At the r²SCAN level, the (001) surface of TiMnSb (P4/nmm) (12.1 Å film) shows a mean density of states in a window of roughly ±0.2 eV centred on E_F of 0.441 states/eV per atom.
At the GGA-PBEsol level, a (100) slab of GeIr₂LaP (P4/nmm) (film 6.2 angstroms in thickness) shows a mean density of states in a window of roughly ±0.2 eV centred on E_F of 0.649 states/eV per atom.
At the r2SCAN+SOC level, a (100) slab of AgLa₆Mg₅ (Cmmm) (film 8.2 angstroms in thickness) shows a mean density of states in a window of roughly ±0.2 eV centred on E_F of 1.056 states/eV per atom.
At the vdW-DF2 level, a (112̄0) slab of CaTe₃Y₂ (P3̄m1) (film 6.5 angstroms in thickness) shows a mean density of states in a window of roughly ±0.2 eV centred on E_F of 0.650 states/eV per atom.
At the r2SCAN+D3(BJ) level, the (11-20) surface of AlB2 (P6/mmm) (6.0 Å film) shows a mean density of states in a window of roughly ±0.2 eV centred on E_F of 0.226 states/eV per atom.
According to r²SCAN, the (110) surface of La5As4S (I4/mmm) (9.1 Å film) has a mean density of states in a window of roughly ±0.2 eV centred on E_F of 0.284 states/eV per atom.
At the r²SCAN level, a (100) slab of LaPSc (I4/mmm) (film 8.3 angstroms in thickness) shows a mean density of states in a window of roughly ±0.2 eV centred on E_F of 1.153 states/eV per atom.
At the HSE level, a (110) slab of Al₂TiV (P4/mmm) (film 9.6 angstroms in thickness) shows a mean density of states in a window of roughly ±0.2 eV centred on E_F of 0.433 states/eV per atom.
According to HSE03, Ge₆Hf₂Ta (C222) has a mean density of states in a window of roughly ±0.2 eV centred on E_F of 0.247 states/eV per atom.
At the SOGGA level, a (0001) surface slab of Rh₃Ta (roughly 11 angstroms thick) shows a mean density of states in a window of roughly ±0.2 eV centred on E_F of 0.960 states/eV per atom.
At the GGA-PBEsol level, a (100) slab of B₂CRh₂Th (I4/mmm) (film 7.7 angstroms in thickness) shows a mean density of states in a window of roughly ±0.2 eV centred on E_F of 0.392 states/eV per atom.
According to HSE, the (001) surface of TiTa (P4/nmm) (6.4 Å film) has a mean density of states in a window of roughly ±0.2 eV centred on E_F of 0.800 states/eV per atom.
According to vdW-DF2, a (010) slab of Pd₅Se (C2/m) (film 4.3 angstroms in thickness) has a mean density of states in a window of roughly ±0.2 eV centred on E_F of 0.933 states/eV per atom.
According to LDA, a (112̄0) slab of CGaTi₂ (R3̄m) (film 4.6 angstroms in thickness) has a mean density of states in a window of roughly ±0.2 eV centred on E_F of 0.789 states/eV per atom.
According to r²SCAN, an isolated sheet of HfNbS₆Zr (P312) (2 layers thick) has a mean density of states in a window of roughly ±0.2 eV centred on E_F of 0.495 states/eV per atom.
According to r²SCAN, a (112̄0) slab of B₄Ni (R3̄m) (film 8.7 angstroms in thickness) has a mean density of states in a window of roughly ±0.2 eV centred on E_F of 0.194 states/eV per atom.
At the r2SCAN+SOC level, a (101) slab of Pt₅Ta₄Zn (P4/mmm) (film 5.6 angstroms in thickness) (remark: doubtful) shows a mean density of states in a window of roughly ±0.2 eV centred on E_F of 0.706 states/eV per atom.
According to rVV10, ordered SnSe₁.₅Te₀.₅ (Pm) (remark: doubtful: it relaxed to a cell whose proportions differ from the given one's by over 8%) has a mean density of states in a window of roughly ±0.2 eV centred on E_F of 0.289 states/eV per atom, a VRH shear modulus G of 11.93 GPa, an isotropic Young's modulus in the Voigt–Reuss–Hill (VRH) scheme of 31.88 GPa and a Poisson's ratio ν_H in the Hill approximation of 0.337.
At the HSE03 level, a (100) slab of IrLaZn (Pnma) (film 10.6 angstroms in thickness) shows a mean density of states in a window of roughly ±0.2 eV centred on E_F of 0.482 states/eV per atom.
According to r²SCAN, a (110) slab of Al₃Zr₂ (P4/m) (film 18.7 angstroms in thickness) has a mean density of states in a window of roughly ±0.2 eV centred on E_F of 0.597 states/eV per atom.
At the HISS level, the (001) surface of V10Mo (C2/m) (16.8 Å film) shows a mean density of states in a window of roughly ±0.2 eV centred on E_F of 0.943 states/eV per atom.
At the r2SCAN+SOC level, a (101̄0) slab of Pd₂SnY (P6₃/mmc) (film 11.8 angstroms in thickness) shows a mean density of states in a window of roughly ±0.2 eV centred on E_F of 0.465 states/eV per atom.
According to HSE, AlCa₄Zn₂ (R3̄m) has a mean density of states in a window of roughly ±0.2 eV centred on E_F of 0.550 states/eV per atom.
According to GGA-PBEsol, a (100) slab of BaGe₂Mg₂ (I4/mmm) (film 6.9 angstroms in thickness) has a mean density of states in a window of roughly ±0.2 eV centred on E_F of 0.517 states/eV per atom.
At the BLYP level, a (100) slab of Ag₂Cu₅ (I4/mmm) (film 4.1 angstroms in thickness) shows a mean density of states in a window of roughly ±0.2 eV centred on E_F of 0.290 states/eV per atom.
According to r2SCAN+rVV10, a (010) slab of CoNb (Pnma) (film 5.9 angstroms in thickness) has a mean density of states in a window of roughly ±0.2 eV centred on E_F of 0.989 states/eV per atom.
According to GAM, a (010) slab of Au₃BiIn₂ (Cmcm) (film 11.5 angstroms in thickness) has a mean density of states in a window of roughly ±0.2 eV centred on E_F of 0.390 states/eV per atom.
At the HSE level, the (001) surface of Pd2Au4In3 (C2/c) (7.6 Å film) shows a mean density of states in a window of roughly ±0.2 eV centred on E_F of 0.292 states/eV per atom.
At the r2SCAN+SOC level, a (110) slab of Cu₂HfSc₃ (P4/mmm) (film 6.8 angstroms in thickness) shows a mean density of states in a window of roughly ±0.2 eV centred on E_F of 1.199 states/eV per atom.
According to GGA-PBEsol, C₂TaZr (C2/m) has a mean density of states in a window of roughly ±0.2 eV centred on E_F of 0.276 states/eV per atom.
At the r²SCAN level, the (001) surface of Pt2Au2Cu3 (P-1) (12.3 Å film) shows a mean density of states in a window of roughly ±0.2 eV centred on E_F of 0.414 states/eV per atom.
At the LDA level, a (100) slab of AlCaIr₂Zr (I4̄m2) (film 8.4 angstroms in thickness) shows a mean density of states in a window of roughly ±0.2 eV centred on E_F of 0.513 states/eV per atom.